Calculated properties

Within r2SCAN, hydrogen at an interstitial site near the junction of monoclinic-phase ZrO2(001) and amorphous SiO2 (depth of 1.5 Å in amorphous SiO2 from interface 1, 1 O neighbor(s) in charge state +1, 1 Si neighbor(s) in charge state -1) (remark: one site in one model; one charge is only metastable; includes a wider rearrangement of the stack; the H stays a proton, with its electrons on the stack's own atoms; not converged with the cell's size; its depth differs with its charge; the same calculation in HSE06 missed its lab check) is found to have a +1/0 transition energy with respect to the valence-band top of monoclinic ZrO2 of 4.45 eV.